Calculated properties

SevenNet-l3i5 (machine-learned potential) run on Ta₂Zr₃C₅ [P-6m2] finished: lowest ω_opt(Γ) (< 0 if imaginary) = 23.24 cm⁻¹
PET-MAD-S 1.6 (machine-learned potential) run on NiSi₂ [Fm-3m], at 8 GPa finished: lowest ω_opt(Γ) (< 0 if imaginary) = 352.4 cm⁻¹
PBEsol run on α-quartz SiO2 [P3121] finished: lowest ω_opt(Γ) (< 0 if imaginary) = 121.2 cm⁻¹, mean electronic dielectric constant ε∞ = 2.481, orientationally averaged refractive index in the long-wavelength limit = 1.575, birefringence (ne − no) = 0.010 [measured: electronic permittivity 2.4 (α-quartz), refractive index 1.553 (quartz, at 589.3 nm, 293 K), size of the birefringence 0.009 (quartz (amethyst), single crystal)]
PBE run on rhombohedral perovskite CsGeBr₃, +2% (0001) biaxial strain, out-of-plane dimension fixed finished: lowest ω_opt(Γ) (< 0 if imaginary) = 16.38 cm⁻¹
bond-order (force field) run on ZnTe [P6₄22], +2.25% (0001) biaxial strain, out-of-plane dimension fixed (remark: doubtful: it relaxed to a cell whose proportions differ from the given one's by over 8%) finished: lowest ω_opt(Γ) (< 0 if imaginary) = 47.01 cm⁻¹
PET-MAD-S 1.6+D3(BJ) (machine-learned potential) run on Al₃AsSb₂ [P3m1], -3% isotropic strain within the (11-20) plane finished: lowest ω_opt(Γ) (< 0 if imaginary) = 39.01 cm⁻¹
PET-OMat-S+D3(BJ) (machine-learned potential) run on LuCuNI [P3m1] finished: lowest ω_opt(Γ) (< 0 if imaginary) = 57.83 cm⁻¹
r²SCAN run on Hg₂SeTe [R3m], in the Cd₂SeTe lattice finished: lowest ω_opt(Γ) (< 0 if imaginary) = 16.04 cm⁻¹
MACE-MPA-0 (machine-learned potential) run on Mg₂SnTiO₆ [Pmm2] finished: lowest ω_opt(Γ) (< 0 if imaginary) = -121.8 cm⁻¹
PBE run on TaN [P63/mmc] finished: lowest ω_opt(Γ) (< 0 if imaginary) = 114.4 cm⁻¹
PBE+D3(BJ) run on Hg₂AsCl [P3m1] finished: lowest ω_opt(Γ) (< 0 if imaginary) = 13.44 cm⁻¹
PBE+D3(BJ) run on Hg₃S₂Se [C2] finished: lowest ω_opt(Γ) (< 0 if imaginary) = 31.58 cm⁻¹
r²SCAN run on AgIn [C2/m], -1.2% biaxial strain in the (001) plane finished: lowest ω_opt(Γ) (< 0 if imaginary) = 57.67 cm⁻¹
PBE run on CsCl-type LaMg, +0.5% isotropic strain within the (110) plane finished: lowest ω_opt(Γ) (< 0 if imaginary) = 189.3 cm⁻¹
rVV10 run on ScGe₂SbS₅ [P3m1] finished: lowest ω_opt(Γ) (< 0 if imaginary) = -41.66 cm⁻¹
rev-vdW-DF2 run on ZnSnO₂ [P4/nmm] finished: lowest ω_opt(Γ) (< 0 if imaginary) = -131.8 cm⁻¹
PET-MAD-S 1.6 (machine-learned potential) run on GeSi₅N₈ [Pm], under uniaxial strain of -1.5% in the [010] direction finished: lowest ω_opt(Γ) (< 0 if imaginary) = 159.1 cm⁻¹
AM05 run on cristobalite-like BPO₄ finished: lowest ω_opt(Γ) (< 0 if imaginary) = 217.1 cm⁻¹
CHGNet 0.3.0+D3(BJ) (machine-learned potential) run on W3MoS8 [P-6m2], +1% uniaxial strain along [1-100], other dimensions held finished: lowest ω_opt(Γ) (< 0 if imaginary) = 10.61 cm⁻¹
PBEsol run on AlN [F-43m], +2% isotropic strain within the (111) plane finished: lowest ω_opt(Γ) (< 0 if imaginary) = 613.6 cm⁻¹
SevenNet-l3i5 (machine-learned potential) run on Pb₃SnTi₂O₉ [P4/mmm] finished: lowest ω_opt(Γ) (< 0 if imaginary) = -204.1 cm⁻¹
rVV10 run on Sn₃S₄Se₂ [P-3m1] finished: lowest ω_opt(Γ) (< 0 if imaginary) = 22.03 cm⁻¹
rigid-ion Morse (force field) run on Mg3ZnO4 [Pm-3m], +1.2% shear strain between [001] and [110] finished: lowest ω_opt(Γ) (< 0 if imaginary) = 186.6 cm⁻¹
SevenNet-l3i5 (machine-learned potential) run on CaLaPd₄As₄ [C2/m] finished: lowest ω_opt(Γ) (< 0 if imaginary) = 16.65 cm⁻¹
PET-OMat-S (machine-learned potential) run on V₂CN [P4/mmm], -2.4% (110) biaxial strain, out-of-plane dimension fixed finished: lowest ω_opt(Γ) (< 0 if imaginary) = 51.46 cm⁻¹
PET-OMat-S (machine-learned potential) run on TiO₂ [Pa-3], in the SnO₂ lattice finished: lowest ω_opt(Γ) (< 0 if imaginary) = -376.5 cm⁻¹
PET-OMAD-S (machine-learned potential) run on boron carbide (B₁₃C₂) finished: lowest ω_opt(Γ) (< 0 if imaginary) = 362.5 cm⁻¹
PBE run on CuAu-ordered InGaSb₂, [110], [001] shear strain component = +1.8% finished: lowest ω_opt(Γ) (< 0 if imaginary) = 43.42 cm⁻¹
PET-OMAD-S (machine-learned potential) run on HfTe2, sheet finished: lowest ω_opt(Γ) (< 0 if imaginary) = 98.74 cm⁻¹
PBEsol run on AgSn [P6₃/mmc] finished: lowest ω_opt(Γ) (< 0 if imaginary) = 84.14 cm⁻¹
LDA run on ZrSSe, two-dimensional (2D) nanosheet finished: lowest ω_opt(Γ) (< 0 if imaginary) = 75.66 cm⁻¹
MACE-MPA-0 (machine-learned potential) run on BaSrGa₄ [Pmmm], in the BaCaGa₄ lattice finished: lowest ω_opt(Γ) (< 0 if imaginary) = 78.38 cm⁻¹